rutile TiO$_2$ (space group P4$_2$/mnm), substitutional magnesium impurity at the titanium site, net spin 0 μB at charge 0 and 1 μB at charge -1, in a metastable form at charge -1; HISS (remark: the same atoms are lower as another defect; one charge is never the lowest (negative U); depends on the cell's size; such values missed their lab check); relaxation energy (charge 0, from the geometry of charge -1) 1.12 eV; Huang Rhys factor (charge 0, from the geometry of charge -1) 17; effective phonon energy (charge 0, along the 0/-1 configuration coordinate) 62 meV; relaxation energy (charge -1, from the geometry of charge 0) 1.09 eV; Huang Rhys factor (charge -1, from the geometry of charge 0) 17; effective phonon energy (charge -1, along the 0/-1 configuration coordinate) 58 meV
cubic diamond (C), oxygen–vacancy pair, net spin 2 μB at charge 0 and 3 μB at charge -1; HISS (remark: the spin is unsure; such values missed their lab check); relaxation energy (charge 0, from the geometry of charge -1) 1.11 eV; Huang Rhys factor (charge 0, from the geometry of charge -1) 13; effective phonon energy (charge 0, along the 0/-1 configuration coordinate) 88 meV; relaxation energy (charge -1, from the geometry of charge 0) 1.82 eV; Huang Rhys factor (charge -1, from the geometry of charge 0) 23; effective phonon energy (charge -1, along the 0/-1 configuration coordinate) 80 meV
ferroelectric orthorhombic HfO$_2$, substitutional strontium impurity at the hafnium site, net spin 0 μB at charge 0 and 1 μB at charge -1; r2SCAN (remark: one charge is never the lowest (negative U); from an extrapolated curve; such values missed their lab check); relaxation energy (charge 0, from the geometry of charge -1) 1.20 eV; Huang Rhys factor (charge 0, from the geometry of charge -1) 33; relaxation energy (charge -1, from the geometry of charge 0) 3.93 eV; Huang Rhys factor (charge -1, from the geometry of charge 0) 170
bixbyite In$_2$O$_3$, substitutional osmium impurity at the indium site, on the In site with 6 O neighbours at a mean 2.18 Å, net spin 3 μB at charge +2 and 2 μB at charge +1; HSE06 (remark: such values missed their lab check); relaxation energy (charge +2, from the geometry of charge +1) 0.77 eV; Huang Rhys factor (charge +2, from the geometry of charge +1) 15; effective phonon energy (charge +2, along the +2/+1 configuration coordinate) 44 meV; relaxation energy (charge +1, from the geometry of charge +2) 0.73 eV; Huang Rhys factor (charge +1, from the geometry of charge +2) 15; effective phonon energy (charge +1, along the +2/+1 configuration coordinate) 43 meV
monoclinic ZrO$_2$, substitutional magnesium impurity at the zirconium site, net spin 1 μB at charge +1 and 0 μB at charge 0; r2SCAN (remark: the same atoms are lower as another defect; from an extrapolated curve; such values missed their lab check); relaxation energy (charge +1, from the geometry of charge 0) 0.82 eV; Huang Rhys factor (charge +1, from the geometry of charge 0) 21
rock-salt MgO, substitutional gold impurity at the magnesium site, net spin 1 μB at charge +2 and 2 μB at charge +1; DD-r2SCAN (remark: the spin is unsure; a lower electronic state was found; such values missed their lab check); relaxation energy (charge +2, from the geometry of charge +1) 1.56 eV; Huang Rhys factor (charge +2, from the geometry of charge +1) 22; effective phonon energy (charge +2, along the +2/+1 configuration coordinate) 67 meV; relaxation energy (charge +1, from the geometry of charge +2) 1.73 eV; Huang Rhys factor (charge +1, from the geometry of charge +2) 25; effective phonon energy (charge +1, along the +2/+1 configuration coordinate) 63 meV
wurtzite AlN (space group P63mc), Mo on Al's site, net spin 2 μB at charge +1 and 1 μB at charge 0; DD-r2SCAN (remark: the spin is unsure; a lower electronic state was found; such values missed their lab check); relaxation energy (charge +1, from the geometry of charge 0) 0.77 eV; Huang Rhys factor (charge +1, from the geometry of charge 0) 16; effective phonon energy (charge +1, along the +1/0 configuration coordinate) 41 meV; relaxation energy (charge 0, from the geometry of charge +1) 0.76 eV; Huang Rhys factor (charge 0, from the geometry of charge +1) 16; effective phonon energy (charge 0, along the +1/0 configuration coordinate) 41 meV
sapphire (Al$_2$O$_3$), substitutional tellurium impurity at the oxygen site, net spin 0 μB at charge 0 and 1 μB at charge -1; r2SCAN (remark: one charge is never the lowest (negative U); one charge would lose its carrier to a band; from an extrapolated curve; such values missed their lab check); relaxation energy (charge -1, from the geometry of charge 0) 3.07 eV
β-Ga$_2$O$_3$ (space group C2/m), substitutional nitrogen impurity at the oxygen site next to a hydrogen interstitial, on the O site with 3 Ga neighbours at a mean 1.87 Å, net spin 1 μB at charge +1 and 0 μB at charge 0, in a metastable form at charge 0; HISS (remark: one charge is never the lowest (negative U); such values missed their lab check); relaxation energy (charge +1, from the geometry of charge 0) 1.18 eV; Huang Rhys factor (charge +1, from the geometry of charge 0) 25; effective phonon energy (charge +1, along the +1/0 configuration coordinate) 41 meV; relaxation energy (charge 0, from the geometry of charge +1) 1.21 eV; Huang Rhys factor (charge 0, from the geometry of charge +1) 25; effective phonon energy (charge 0, along the +1/0 configuration coordinate) 44 meV
InGaZnO4 (space group P2/m), Al on Ga's site next to a vacancy of Zn, with its cations ordered, net spin 1 μB at charge +1 and 0 μB at charge 0; HSE06 (remark: one charge is never the lowest (negative U); such values missed their lab check); relaxation energy (charge +1, from the geometry of charge 0) 1.26 eV; Huang Rhys factor (charge +1, from the geometry of charge 0) 36; effective phonon energy (charge +1, along the +1/0 configuration coordinate) 31 meV; relaxation energy (charge 0, from the geometry of charge +1) 1.57 eV; Huang Rhys factor (charge 0, from the geometry of charge +1) 43; effective phonon energy (charge 0, along the +1/0 configuration coordinate) 34 meV
alpha-quartz SiO$_2$, substitutional carbon impurity at the silicon site next to a substitutional fluorine impurity at the oxygen site, net spin 0 μB at charge +1 and 1 μB at charge 0, in a metastable form at charge +1; HISS (remark: it has rearranged away from the named sites; such values missed their lab check); relaxation energy (charge +1, from the geometry of charge 0) 2.69 eV; Huang Rhys factor (charge +1, from the geometry of charge 0) 42; effective phonon energy (charge +1, along the +1/0 configuration coordinate) 60 meV; relaxation energy (charge 0, from the geometry of charge +1) 2.08 eV; Huang Rhys factor (charge 0, from the geometry of charge +1) 29; effective phonon energy (charge 0, along the +1/0 configuration coordinate) 67 meV
hexagonal La2O3 (space group P-3m1), interstitial O, net spin 0 μB at charge 0 and 1 μB at charge -1, in a metastable form at charge 0; DD-r2SCAN (remark: a lower electronic state was found; one charge is never the lowest (negative U); such values missed their lab check); relaxation energy (charge 0, from the geometry of charge -1) 2.95 eV
diamond cubic Si (space group Fd-3m), In on Si's site next to interstitial Ni, net spin 1 μB at charge 0 and 0 μB at charge -1, in a metastable form at charge -1; r2SCAN (remark: such values missed their lab check); relaxation energy (charge 0, from the geometry of charge -1) 0.08 eV; Huang Rhys factor (charge 0, from the geometry of charge -1) 6.3; effective phonon energy (charge 0, along the 0/-1 configuration coordinate) 13 meV; relaxation energy (charge -1, from the geometry of charge 0) 0.07 eV; Huang Rhys factor (charge -1, from the geometry of charge 0) 6.2; effective phonon energy (charge -1, along the 0/-1 configuration coordinate) 12 meV
ZrSiO4 (space group I41/amd), N on O's site, net spin 2 μB at charge +3 and 1 μB at charge +2, in a metastable form at charge +2; HISS (remark: one charge is never the lowest (negative U); the same atoms are lower as another defect; such values missed their lab check); relaxation energy (charge +3, from the geometry of charge +2) 1.76 eV; Huang Rhys factor (charge +3, from the geometry of charge +2) 58; effective phonon energy (charge +3, along the +3/+2 configuration coordinate) 27 meV; relaxation energy (charge +2, from the geometry of charge +3) 2.07 eV; Huang Rhys factor (charge +2, from the geometry of charge +3) 46; effective phonon energy (charge +2, along the +3/+2 configuration coordinate) 41 meV
hexagonal GaN, substitutional magnesium impurity at the gallium site next to a gallium vacancy, net spin 0 μB at charge 0 and 1 μB at charge -1, in a metastable form at charge -1; DD-r2SCAN (remark: a lower electronic state was found; such values missed their lab check); relaxation energy (charge 0, from the geometry of charge -1) 1.06 eV; Huang Rhys factor (charge 0, from the geometry of charge -1) 23; effective phonon energy (charge 0, along the 0/-1 configuration coordinate) 42 meV; relaxation energy (charge -1, from the geometry of charge 0) 1.05 eV; Huang Rhys factor (charge -1, from the geometry of charge 0) 25; effective phonon energy (charge -1, along the 0/-1 configuration coordinate) 38 meV
bixbyite Y$_2$O$_3$, substitutional tin impurity at the yttrium site, on the Y site with 6 O neighbours at a mean 2.28 Å, net spin 1 μB at charge -2 and 0 μB at charge -3; r2SCAN (remark: one charge is never the lowest (negative U); such values missed their lab check); relaxation energy (charge -2, from the geometry of charge -3) 0.85 eV; Huang Rhys factor (charge -2, from the geometry of charge -3) 22; effective phonon energy (charge -2, along the -2/-3 configuration coordinate) 30 meV; relaxation energy (charge -3, from the geometry of charge -2) 0.83 eV; Huang Rhys factor (charge -3, from the geometry of charge -2) 22; effective phonon energy (charge -3, along the -2/-3 configuration coordinate) 30 meV